an intact In–O bond close to the interface between amorphous SiO₂ and the amorphous InGaZnO₄ beneath it (model 2) (0.4 Å into the amorphous SiO2 from interface 1, total charge 0, reaction: among the atoms of In-O + HCl, a step that breaks In-O, In-O and In-O and forms In-O, In-O, In-Cl and Zn-O) was studied in RPBE (remark: one path at one site in one model; an end point may not be fully relaxed; may include a change elsewhere in the stack; not checked against measurements), where its total-energy change from initial to final state equals -0.14 eV.

a near-interface Si dangling bond with three C back-bonds at nitrided SiO₂ on polar-face 4H-SiC (0.7 Å into the 4H-SiC from interface 1, the Si face, (0001), of 4H-SiC against nitrided SiO2, total charge 0, reaction: Si• + H2 → Si-H + H) was studied in r²SCAN+rVV10 (remark: one path at one site in one model; the end was held apart, and is no minimum; the same calculation in HSE06 missed its lab check), where its total-energy change from initial to final state equals 0.59 eV.

Within HSE06, a regular Hf-O bond near the interface of amorphous HfO2 on amorphous In2O3 (2.0 Å into the amorphous HfO2 from interface 1, total charge 0, reaction: among the atoms of Hf-O + HF, a step that breaks In-O, In-O, In-O, In-O, In-O, Hf-O, Hf-O, Hf-F, Hf-O, Hf-O and Hf-F and forms In-O, In-O, In-O, In-O, Hf-O, Hf-O, Hf-F, Hf-F, Hf-O and Hf-O) (remark: one path at one site in one model; may include a change elsewhere in the stack; not checked against measurements) is found to have a total-energy change from initial to final state of 0.63 eV.

Within HSE06, an O vacancy near the interface of amorphous HfO2 on amorphous InGaZnO4 (5.6 Å into the amorphous HfO2 from interface 2, total charge +2, reaction: H in the O vacancy + H on a nearby anion → the vacancy + H2) (remark: one path at one site in one model; the H2 is bound to the site; an end point may not be fully relaxed; may include a change elsewhere in the stack; the path dips below its end; the reactants have a lower arrangement; not checked against measurements) is found to have a total-energy change from initial to final state of -0.56 eV.

a regular Si-O bond near the interface of orthorhombic Hf0.5Zr0.5O2(100) on amorphous SiO2 (0.6 Å into the amorphous SiO2 from interface 1, total charge 0, reaction: among the atoms of Si-O + HF, a step that breaks Hf-O, Hf-O, Si-O, Si-F and O-H and forms Hf-O, Hf-O, Si-F, Si-O and O-H) was studied in HISS (remark: one path at one site in one model; may include a change elsewhere in the stack; not checked against measurements), where its total-energy change from initial to final state equals 2.08 eV.

silicon dangling bond with two Si neighbors and one O neighbor, near the interface between Si(001) and HfO₂ (0.4 Å into the Si from interface 1, the upper (001) face of Si against HfO2, total charge 0, reaction: Si• + HF → Si-F + H) was studied in HISS (remark: one path at one site in one model; the released atom ends up bonded, not free; an end point may not be fully relaxed; the path dips below its start; the reactants have a lower arrangement; not checked against measurements), where its total-energy change from initial to final state equals -1.03 eV.

Within r2SCAN, a regular Si-N bond near the interface of Si3N4 on the polar faces of GaN (1.1 Å into the amorphous Si3N4 from interface 2, the N face, (000-1), of GaN against Si3N4, total charge 0, reaction: Si-N + H2O → Si-OH + H-N) (remark: one path at one site in one model; the bonds that change differ from those named; an end point may not be fully relaxed; may include a change elsewhere in the stack; the path dips below its end; not checked against measurements) is found to have a total-energy change from initial to final state of -0.08 eV.

oxygen vacancy near the interface of silicon (001) with Si₄O₅N₂ (4.7 Å into the amorphous Si4O5N2 from interface 1, total charge 0, reaction: among the atoms of Si-Si + a free H atom, a step that forms Si-H) was studied in HISS (remark: one path at one site in one model; the start was held apart, and is no minimum; not checked against measurements), where its total-energy change from initial to final state equals -3.39 eV.

Within HISS, a regular Si-O bond near the interface of SiO2 on Si(001) (0.7 Å into the amorphous SiO2 from interface 1, total charge 0, reaction: among the atoms of Si-O + H2, a step that breaks H-H and forms Si-H and O-H) (remark: one path at one site in one model; not checked against measurements) is found to have a total-energy change from initial to final state of 1.73 eV.

Within r²SCAN+rVV10, an O vacancy near the interface of amorphous Al2O3 on amorphous InGaZnO4 (6.4 Å into the amorphous InGaZnO4 from interface 1, total charge 0, reaction: the O vacancy + H2 → 2 H on its cations) (remark: one path at one site in one model; an end point may not be fully relaxed; the path dips below its end; not checked against measurements) is found to have a total-energy change from initial to final state of 0.64 eV.

Within r2SCAN, a Si dangling bond (backed by three Si) near the interface of Si2N2O on Si(001) (1.0 Å into the Si from interface 2, total charge 0, reaction: Si• + HF → Si-F + H) (remark: one path at one site in one model; the released atom ends up bonded, not free; not checked against measurements) is found to have a total-energy change from initial to final state of -0.58 eV.

Within HSE06, O vacancy in the vicinity of the a-InGaZn₄O₇/a-Al₂O₃ interface (5.2 Å into the amorphous Al2O3 from interface 1, total charge +2, reaction: H in the O vacancy + H on a nearby anion → the vacancy + H2) (remark: one path at one site in one model; an end point may not be fully relaxed; may include a change elsewhere in the stack; the path dips below its end; the reactants have a lower arrangement; the products have a lower arrangement; not checked against measurements) is found to have a total-energy change from initial to final state of -0.18 eV.